Calculated properties

anatase TiO2 (100) (bulk I41/amd, free-standing slab, 8 cation layers) (2 adsorbed H2O per face in a 2×1 cell (72 Å²)) was studied in PBEsol on r2SCAN+rVV10 geometries (remark: not checked against measurements; these methods wrongly put other TiO2 phases below rutile), where its relative energy (bulk P42/mnm rutile plus free H2O at 0 K taken as zero) equals 30.8 meV per cation and its ΔE_bulk of the parent crystal vs. rutile (P42/mnm) equals -63.4 meV per cation.